| compound | symmetry | system | theory | remark | result |
|---|---|---|---|---|---|
| Cu2Cd2N | P4/mmm | - | GGA-PBE | - | E_form 0.38 eV atom⁻¹ |
| dinickel silicide | Fm-3m | - | GGA-PBEsol | - | density of states within about 0.2 eV of the Fermi energy 0.683 states/eV per atom; average Fermi velocity 4.427 10⁵ m/s |
| In3GaN4 | P3m1 | - | GFN1-xTB (tight binding) | - | second-order elastic constant C44 26.64 GPa; Poisson's ratio (Voigt–Reuss–Hill average) 0.326; HV (empirical estimate) 4.858 GPa; longitudinal sound speed in the polycrystalline material 4.534 km s⁻¹; transverse sound velocity vt of the polycrystalline aggregate 2.306 km s⁻¹; ΘD (elastic) 304.5 K |
| NaLiNb2O6 | R3 | +1.5% biaxial strain in the (11-20) plane | GGA-PBEsol | - | calculated band-gap energy 3.05 eV |
| AlB5N4P2 | P3m1 | 0.5 GPa | rev-vdW-DF2 | doubtful: the cell's symmetry or starting geometry may have kept it from a lower structure | a 2.837 Å; cell parameter along the c axis 18.80 Å; mass density 2.521 g cm⁻³; mean NN distance 1.685 Å; minimum first-shell coordination distance d_min of P 1.743 Å; distance from P to its farthest first-shell neighbor 1.759 Å |
| Li2AgSn2 | I41/amd | - | revTPSS | - | density of states within about 0.2 eV of the Fermi energy 0.239 states/eV per atom |
| SiGe | Cm | +0.8% uniaxial strain along [010] | LDA | doubtful | conduction-band effective mass 0.15 m_0 |
| CeNi2As2 | I4/mmm | - | r²SCAN | doubtful | net spin moment 0.17 μB/atom |